First-principles data

We ran DFT-r2SCAN on a magnesium dopant on a tungsten site (MgW) in WGe₂ [I4/mmm] (sublattice concentration 1/9) and found that its a-axis length is 3.339 Å, its lattice constant c is 8.256 Å, its average bond length at the dopant site (10 nearest neighbors) is 2.783 Å and its per-atom volume change ΔV/V_0 is 1.866 %. When a selenium dopant on a sulfur site (SeS) (next to 4 Sc) in Sc₅AgS₈ [I4̄m2] (sublattice concentration 1/16) is calculated with DFT-r2SCAN, the a-axis length is 7.611 Å, the lattice constant c is 10.76 Å, the average bond length at the dopant site (4 nearest neighbors) is 2.705 Å and the per-atom volume change ΔV/V_0 is 0.913 %. When a cadmium dopant on a copper site (CdCu) in 3R beta-CuCNS [R3m] (Cd doping level: 12.5%) is calculated with DFT-r2SCAN, the a-axis length is 3.855 Å, the lattice constant c is 16.59 Å, the avg. dopant–NN distance is 2.226 Å and the per-atom volume change ΔV/V_0 is 4.914 %. We ran DFT-r2SCAN on an antimony dopant on a germanium site (SbGe) (next to 1 Ge and 3 Si) in ordered Ge₁.₅Si₃.₅C [P3m1] (sublattice concentration 1/12) and found that its a-axis length is 3.658 Å, its lattice constant c is 18.22 Å, its average bond length at the dopant site (4 nearest neighbors) is 2.521 Å and its per-atom volume change ΔV/V_0 is 1.437 %. When S substituting for Se (site 2 of 2) in Ag2HgSiSe3Te [Cm] (1 in 12) is calculated with DFT-r2SCAN, the a-axis length is 8.507 Å, the lattice parameter b is 8.372 Å, the lattice constant c is 7.327 Å, the average bond length at the dopant site (4 nearest neighbors) is 2.515 Å and the per-atom volume change ΔV/V_0 is -0.867 %. When a ruthenium dopant on an iridium site (RuIr) (site 1 of 2) in TaWIr₃Co₃ [Amm2] (sublattice concentration 1/12) is calculated with DFT-r2SCAN, the a-axis length is 4.279 Å, the lattice parameter b is 5.394 Å, the lattice constant c is 9.164 Å, the average bond length at the dopant site (12 nearest neighbors) is 2.652 Å and the per-atom volume change ΔV/V_0 is -0.156 %. When a scandium dopant on a tantalum site (ScTa) in cubic double perovskite Sr₂AlTaO₆ (sublattice concentration 1/4) is calculated with DFT-r2SCAN, the a-axis length is 7.815 Å, the average bond length at the dopant site (6 nearest neighbors) is 2.063 Å and the per-atom volume change ΔV/V_0 is 1.091 %. We ran DFT-r2SCAN on Na3CrCl6 [P-31c] and found that its a-axis length is 6.798 Å and its lattice constant c is 12.04 Å. When As substituting for N in AgBC4N4 [P-43m] (1 in 16) is calculated with DFT-r2SCAN, the a-axis length is 5.801 Å, the avg. dopant–NN distance is 1.646 Å and the per-atom volume change ΔV/V_0 is 3.022 %. We ran DFT-HSE06 on a vanadium dopant on a silicon site in stishovite (SiO₂) (sublattice concentration 1/16) and found that its a-axis length is 4.196 Å, its lattice constant c is 2.681 Å, its average bond length at the dopant site (6 nearest neighbors) is 1.873 Å and its per-atom volume change ΔV/V_0 is 1.492 %. When Lu substituting for Sc in Sc2HfRh9 [P4/mmm] (1 in 8) is calculated with DFT-r2SCAN, the a-axis length is 3.912 Å, the lattice constant c is 11.72 Å, the average bond length at the dopant site (12 nearest neighbors) is 2.803 Å and the per-atom volume change ΔV/V_0 is 0.503 %. When V substituting for Nb in NbWMoS6 [P3m1] (1 in 4) is calculated with r²SCAN+D3(BJ), the a-axis length is 3.213 Å, the lattice constant c is 18.27 Å, the average bond length at the dopant site (6 nearest neighbors) is 2.387 Å and the per-atom volume change ΔV/V_0 is -0.554 %. When CsPbI₃ [Cmcm] is calculated with DFT-HSE06, the a-axis length is 4.797 Å, the lattice parameter b is 16.13 Å, the lattice constant c is 12.34 Å, the mass density is 5.013 g cm⁻³, the nearest-neighbor distance averaged over all atoms is 3.373 Å and the shortest interatomic distance is 3.226 Å. When a lead dopant on an yttrium site (Pb(Y)) in scheelite-type YVO₄ [I4₁/a] (sublattice concentration 1/8) is calculated with DFT-PBEsol, the a-axis length is 5.014 Å, the lattice constant c is 11.19 Å, the average bond length at the dopant site (8 nearest neighbors) is 2.422 Å and the per-atom volume change ΔV/V_0 is 0.905 %. We ran DFT-r2SCAN on a platinum dopant on a cobalt site (PtCo) in LaCoIr [Imma] (Pt doping level: 25%) and found that its a-axis length is 5.245 Å, its lattice parameter b is 5.476 Å, its lattice constant c is 7.497 Å, its average bond length at the dopant site (6 nearest neighbors) is 2.712 Å and its per-atom volume change ΔV/V_0 is 2.944 %. When a strontium dopant on a calcium site (SrCa) in CaCuIn₂ [Cmcm] (sublattice concentration 1/8) is calculated with DFT-r2SCAN, the a-axis length is 4.441 Å, the lattice parameter b is 10.83 Å, the lattice constant c is 7.440 Å, the average bond length at the dopant site (13 nearest neighbors) is 3.392 Å and the per-atom volume change ΔV/V_0 is 1.226 %.